DFT results

* NaLi2Br3 (space group Cc): r²SCAN (remark: without LO-TO splitting) highest-frequency Γ mode without LO–TO splitting 352 cm-1
* Bi4Cs3In4 (space group I4/mmm, #139): r2SCAN+rVV10, from the Fermi surface average Drude plasma frequency 3.55 eV
* HfAu4 (space group I4/m), element: Au: PBEsol, harmonic 1D u_rms (Au, 298 K, PBEsol) 0.079 angstrom
* L12 PbPt3 (space group Pm-3m, #221), (111) surface: BEEF-vdW, on RPBE's structures adsorption energy ΔE_H calculated with the BEEF-vdW functional -0.39 eV
* BS2Tl (space group R-3m, #166): HSE06 with spin-orbit coupling theoretical energy band gap 2.3 eV
* Dy4S6Ti (space group C2/m, #12): r²SCAN optical transmission window width above the lowest-energy plasmon 0.00 eV, width of the photon-energy range with indefinite permittivity 0.00 eV, metric chroma (C*) 39, perceptual lightness L* 54, CIELAB a* 23, b* (yellowness/blueness) 31
* AgC2ISc4 (space group P2/m, #10): r2SCAN+rVV10 enthalpy of formation -0.7 eV per atom
* ReRuTa2 (space group Fm-3m, #225): r²SCAN enthalpy of formation -0.4 eV per atom
* LiMg2Pt2Sb2 (space group P-4m2): r²SCAN magnetization M 0.0 μB per atom
* Ba2GeS4 (space group Pnma, #62): r2SCAN, of the electrons alone, at long wavelengths linear birefringence 0.108, real part of the refractive index 2.222
* S6SbTa2Tc (space group C2/m, #12), ISPIN = 1: optB86b-vdW theoretical energy band gap 0.0 eV
* SnP2O7 (space group R-3): HSE theoretical energy band gap 6.4 eV